compound, case, theory, remark, result
rutile TiO2 with 2 Y for Ti and 1 O vacancy in 8 formula units, "lowest arrangement found, (110) film clamped to the lattice of MoO2, space group P1, the ideal rutile cell's axes a ≤ b", r2SCAN+rVV10, "not checked against measurements; the rutile cell is partly reconstructed; an anion lies between two sites, so this means little; functionals give different space groups; for one orientation of the dopants; undoped rutile TiO2 comes out much too soft; includes local shifts around the defects", mean polar displacement of Ti along a 0.006 Å; mean polar displacement of Ti along b 0.180 Å; mean polar displacement of Ti along c 0.005 Å; ionic polarization from formal charges 29.5 μC/cm²
rutile TiO2 with 1 Al for Ti and 1 Ta for Ti in 8 formula units, "lowest arrangement found, (110) film at +2% biaxial strain, space group P1, the ideal rutile cell's axes a ≤ b", PBEsol, not checked against measurements; for one orientation of the dopants; undoped rutile TiO2 comes out much too soft; includes local shifts around the defects, mean polar displacement of Ti along a 0.027 Å; mean polar displacement of Ti along b 0.067 Å; mean polar displacement of Ti along c 0.057 Å
rutile TiO2 supercell (8 formula units) containing 2 interstitial H plus 2 Sc substituting for Ti, "lowest-energy configuration in the search, zero-stress geometry, symmetry P1, a ≤ b along the parent rutile axes", LDA, not checked against measurements; undoped rutile TiO2 comes out much too soft; includes local shifts around the defects, mean polar displacement of Ti along a 0.058 Å; mean polar displacement of Ti along b 0.021 Å; mean polar displacement of Ti along c 0.015 Å; ionic polarization from formal charges 6.3 μC/cm²
"SrTiO3 (perovskite, 8 f.u.) with 1 Y-for-Ti and 1 Nb-for-Ti substitutions", "most favorable arrangement found, cell and ions relaxed, space group P1, referred to pseudo-cubic axes a ≤ b ≤ c", r2SCAN+rVV10, not checked against measurements; omits the quantum motion that keeps real SrTiO3 non-polar; includes local shifts around the defects, mean polar displacement of Ti along a 0.122 Å; mean polar displacement of Ti along b 0.083 Å; mean polar displacement of Ti along c 0.091 Å
rutile TiO2 with 1 Sr for Ti and 1 O vacancy in 8 formula units, "lowest arrangement found, stress-free, space group Cm, the ideal rutile cell's axes a ≤ b", r2SCAN+rVV10, not checked against measurements; undoped rutile TiO2 comes out much too soft; includes local shifts around the defects, mean polar displacement of Ti along a 0.012 Å; mean polar displacement of Ti along b 0.012 Å; mean polar displacement of Ti along c 0.011 Å; ionic polarization from formal charges 3.5 μC/cm²
perovskite SrTiO3 with 3 Ba for Sr in 4 formula units, "lowest arrangement found, (111) film at 0% biaxial strain, space group Pm, pseudocubic axes a ≤ b ≤ c", r2SCAN+rVV10, not checked against measurements; for one orientation of the dopants; omits the quantum motion that keeps real SrTiO3 non-polar; includes local shifts around the defects, mean polar displacement of Ti along a 0.079 Å; mean polar displacement of Ti along b 0.098 Å; mean polar displacement of Ti along c 0.098 Å
"Sr2TiO4:Ca (Ruddlesden-Popper structure, 1 Ca in place of Sr per 4 f.u.)", "stress-free, space group Cm, the ideal Ruddlesden-Popper cell's axes a ≤ b", PBEsol, not checked against measurements; includes local shifts around the defects, mean polar displacement of Ti along a 0.000 Å; mean polar displacement of Ti along b 0.028 Å; mean polar displacement of Ti along c 0.005 Å
anatase TiO2 with 2 In for Ti and 1 Mo for Ti in 8 formula units, "lowest arrangement found, stress-free, space group P1, the ideal anatase cell's axes a ≤ b", r2SCAN+rVV10, not checked against measurements; includes local shifts around the defects, mean polar displacement of Ti along a 0.016 Å; mean polar displacement of Ti along b 0.058 Å; mean polar displacement of Ti along c 0.049 Å
rutile TiO2, "(101) film strained 25% of the way to the lattice of SnO2, space group P1, the ideal rutile cell's axes", PBEsol, not checked against measurements; its symmetry isn't settled; undoped rutile TiO2 comes out much too soft, mean polar displacement of Ti along a 0.001 Å; mean polar displacement of Ti along b 0.000 Å; mean polar displacement of Ti along c 0.000 Å; ionic polarization from formal charges 0.1 μC/cm²
rutile-type TiO2 with 1 substitutional Ca on the Ti sublattice and 1 vacancy on the O sublattice per 12-formula-unit cell, "most stable configuration found, fully relaxed, Pm symmetry, ideal rutile axes, a ≤ b", LDA, not checked against measurements; the rutile cell is partly reconstructed; the rutile cell can't hold a distortion that may lower it; functionals disagree on whether it's polar; undoped rutile TiO2 comes out much too soft; includes local shifts around the defects, mean polar displacement of Ti along a 0.001 Å; mean polar displacement of Ti along b 0.001 Å; mean polar displacement of Ti along c 0.068 Å
rutile-phase TiO2 with 2 substitutional Si on the Ti sublattice per 8-formula-unit supercell, "single stress-free SQS cell, Cm, axes as in undistorted rutile, a ≤ b", LDA, not checked against measurements; its symmetry isn't settled; undoped rutile TiO2 comes out much too soft; includes local shifts around the defects, mean polar displacement of Ti along a 0.009 Å; mean polar displacement of Ti along b 0.009 Å; mean polar displacement of Ti along c 0.008 Å
4-formula-unit SrTiO3 perovskite supercell with 1 Zr substituted for Ti, "fully strained (110) epi film on SrRuO3, SG P1, pc axes a ≤ b", r2SCAN+rVV10, not checked against measurements; for one orientation of the dopants; omits the quantum motion that keeps real SrTiO3 non-polar; includes local shifts around the defects, mean polar displacement of Ti along a 0.054 Å; mean polar displacement of Ti along b 0.051 Å; mean polar displacement of Ti along c 0.050 Å